Mg2Au2Al (P4/mbm) by r2SCAN => field gradient Vzz (Mg) 1.12 ×10²¹ V/m², field gradient's asymmetry (Mg) 0.35, quadrupole coupling size (Mg) 5.38 MHz, highest NQR line (Mg) 1.58 MHz, field gradient Vzz (Al) 3.74 ×10²¹ V/m², field gradient's asymmetry (Al) 0.00
La5PdAu2 (Pbam) by r2SCAN => states at the Fermi level 1.07 per eV per atom